PBEsol run on Cl on the Si site at the (112)[1-10] symmetric tilt grain boundary in C11b MoSi2, area per solute atom of 0.82 nm² (remark: not checked against measurements) finished: ΔE_seg for the lowest-energy segregation site, bulk MoSi2 substitutional reference (negative = attractive) = -1.06 eV